DFT results

MS0 predicts that RuIr<sub>2</sub> (I4/mmm, No. 139) has a volume per atom of 14 Å3/atom.